{"compound": "Ta2WMo2", "space_group": "Cm", "system": "(010) surface, 9.1 Å film", "method": "RPBE", "density of states within about 0.2 eV of the Fermi level [states/eV per atom]": 0.855}
{"compound": "NiAs-type chromium antimonide", "method": "GGA-PBE", "density of states within about 0.2 eV of the Fermi level [states/eV per atom]": 0.521, "mean Fermi velocity [10⁵ m/s]": 4.928, "spin polarisation near the Fermi level [%]": 30.75, "largest spin moment on one atom [μB]": 3.151, "measured": "ordered moment 2.7 μB (B8_1 (NiAs type), for Cr, given as 2S, below Neel point, neutron diffraction)"}
{"compound": "CaFe2PAs", "space_group": "I4mm", "system": "(100) surface, 7.8 Å film", "method": "r²SCAN", "remark": "doubtful", "density of states within about 0.2 eV of the Fermi level [states/eV per atom]": 1.045}
{"compound": "NbCrN", "space_group": "P4/nmm", "system": "(100) surface, 4.5 Å film", "method": "GGA-PBEsol", "remark": "doubtful", "density of states within about 0.2 eV of the Fermi level [states/eV per atom]": 0.840}
{"compound": "PtPdGeSi", "space_group": "Pmc21, No. 26", "system": "(010) surface, 18.3 Å slab", "method": "r2SCAN+SOC", "density of states within about 0.2 eV of the Fermi level [states/eV per atom]": 0.331}
{"compound": "bcc Fe", "space_group": "Im-3m", "method": "DFT-LDA", "density of states within about 0.2 eV of the Fermi level [states/eV per atom]": 0.981, "mean Fermi velocity [10⁵ m/s]": 3.948, "spin polarisation near the Fermi level [%]": 45.66, "largest spin moment on one atom [μB]": 2.176, "measured": "ordered moment 2.2 μB (for Fe, polarized neutron diffraction)"}
{"compound": "Bi", "system": "(11-20) film, about 9 Å thick, with Ge for the outermost Bi", "method": "GGA-PBE", "density of states within about 0.2 eV of the Fermi level [states/eV per atom]": 0.387}
{"compound": "MgGaN", "space_group": "P4/nmm", "system": "(100) surface, 4.8 Å film", "method": "GGA-PBE", "density of states within about 0.2 eV of the Fermi level [states/eV per atom]": 0.137}
{"compound": "CdI2-type iron(II) bromide", "method": "rev-vdW-DF2", "density of states within about 0.2 eV of the Fermi level [states/eV per atom]": 0.941, "mean Fermi velocity [10⁵ m/s]": 1.236, "spin polarisation near the Fermi level [%]": -100, "largest spin moment on one atom [μB]": 3.452, "measured": "ordered moment 4.4 μB (CdI2 type, for Fe, extrapolated to 0 K)"}
{"compound": "SnSiO4", "system": "(010) film, about 10 Å thick ({110} on the underlying tetragonal axes), with S for the outermost O", "method": "GGA-PBE", "density of states within about 0.2 eV of the Fermi level [states/eV per atom]": 0.087}
{"compound": "BaHg", "space_group": "Pm-3m", "system": "(110) surface, 14.4 Å film", "method": "GGA-PBE", "density of states within about 0.2 eV of the Fermi level [states/eV per atom]": 0.794}
{"compound": "Si2CGe", "space_group": "R3m", "system": "(11-20) surface, 6.8 Å film", "method": "r²SCAN", "density of states within about 0.2 eV of the Fermi level [states/eV per atom]": 0.162}